When an ordered monolayer of the aminosilane C6H17NSi (O-H* + R-SiMe2(NMe2) → O-SiMe2R* + HNMe2, R = ethyl) on 4H-SiC (0001) bearing a single OH on each uppermost Si atom (2.44 molecules per square nanometre, with 1 in the computational cell) is calculated with rev-vdW-DF2 (remark: this kind of calculation missed its lab check; on the hexagonally stacked one of this polytype's two terraces), the monolayer thickness (from the uncoated surface's top atom to the molecules', not counting H) is 4.1 Å.

When an ordered monolayer of the thiol C6H5F9S (R-SH → RS* + H*, R = 1H,1H,2H,2H-perfluorohexyl, H* on a surface anion) on bare rutile TiO2(110) (2.09 molecules per nm², 2 per cell) is calculated with rev-vdW-DF2 (remark: this kind of calculation missed its lab check; sensitive to the slab's thickness), the monolayer thickness (from the uncoated surface's top atom to the molecules', not counting H) is 6.3 Å.

When an ordered monolayer of the phosphonic acid C4H11O3P (R-PO(OH)2 → RPO3H* + H*, R = butyl, H* on a surface anion) on bare AlN(10-10) (3.24 molecules per nm², 1 per cell) is calculated with rev-vdW-DF2 (remark: this kind of calculation missed its lab check; protons moved, so the layer isn't quite the equation's product), the monolayer thickness (from the uncoated surface's top atom to the molecules', not counting H) is 5.6 Å.

When an ordered monolayer of the thiol C12H26S (R-SH → RS* + ½ H2, R = dodecyl) on clean niobium (110) surface (4.34 molecules per square nanometre, with 1 in the computational cell) is calculated with rev-vdW-DF2 (remark: this kind of calculation missed its lab check), the monolayer thickness (from the uncoated surface's top atom to the molecules', not counting H) is 14.3 Å.

When an ordered monolayer of the phosphonic acid C4H11O3P (R-PO(OH)2 → RPO3H* + ½ H2, R = butyl) on clean palladium (111) surface (5.09 molecules per square nanometre, with 1 in the computational cell) is calculated with rev-vdW-DF2 (remark: this kind of calculation missed its lab check; r2SCAN+rVV10's magnetism here may be an artefact), the monolayer thickness (from the uncoated surface's top atom to the molecules', not counting H) is 7.5 Å.

When an ordered monolayer of the aminosilane C12H29NSi (O-H* + R-SiMe2(NMe2) → O-SiMe2R* + HNMe2, R = octyl) on hydroxylated alpha-phase Al2O3 (1-102) carrying terminal OH at 4.1 nm⁻² and bridging OH at 4.1 nm⁻² (2.05 molecules per square nanometre, with 1 in the computational cell) is calculated with rev-vdW-DF2 (remark: this kind of calculation missed its lab check), the monolayer thickness (from the uncoated surface's top atom to the molecules', not counting H) is 5.9 Å.

We ran rev-vdW-DF2 on an ordered monolayer of the amine C12H27N (R-NH2 → RNH2*, R = dodecyl) on uncovered (110) surface of SnO2 with the rutile structure (3.11 molecules per square nanometre, with 2 in the computational cell) (remark: this kind of calculation missed its lab check; sensitive to the slab's thickness) and found that its monolayer thickness (from the uncoated surface's top atom to the molecules', not counting H) is 8.9 Å.

When an ordered monolayer of the phosphonic acid C12H24F3O3P (R-PO(OH)2 → RPO3H* + ½ H2, R = 12,12,12-trifluorododecyl) on clean platinum (111) surface (5 molecules per square nanometre, with 1 in the computational cell) is calculated with rev-vdW-DF2 (remark: this kind of calculation missed its lab check; includes a rearrangement of the surface), the monolayer thickness (from the uncoated surface's top atom to the molecules', not counting H) is 17.7 Å.

When an ordered monolayer of the amine C6H7N (R-NH2 → RNH2*, R = phenyl) on uncovered (10-10) surface of hexagonal wurtzite-type ZnO (2.39 molecules per square nanometre, with 2 in the computational cell) is calculated with rev-vdW-DF2 (remark: this kind of calculation missed its lab check), the monolayer thickness (from the uncoated surface's top atom to the molecules', not counting H) is 3.8 Å.

When an ordered monolayer of the sulfonic acid C10H5F17O3S (R-SO3H → RSO3* + H*, R = 1H,1H,2H,2H-perfluorodecyl, H* on a surface anion) on bare monoclinic ZrO2(001) (3.73 molecules per nm², 1 per cell) is calculated with rev-vdW-DF2 (remark: this kind of calculation missed its lab check), the monolayer thickness (from the uncoated surface's top atom to the molecules', not counting H) is 14.5 Å.

We ran rev-vdW-DF2 on an ordered monolayer of the carboxylic acid C7HF5O2 (R-COOH → RCOO* + ½ H2, R = pentafluorophenyl) on clean cobalt (0001) surface (3.81 molecules per square nanometre, with 2 in the computational cell) (remark: this kind of calculation missed its lab check) and found that its monolayer thickness (from the uncoated surface's top atom to the molecules', not counting H) is 8.3 Å.

When an ordered monolayer of the phosphonic acid C8H19O3P (R-PO(OH)2 → RPO3H* + ½ H2, R = octyl) on clean copper (110) surface (4.46 molecules per square nanometre, with 2 in the computational cell) is calculated with rev-vdW-DF2 (remark: this kind of calculation missed its lab check), the monolayer thickness (from the uncoated surface's top atom to the molecules', not counting H) is 10.6 Å.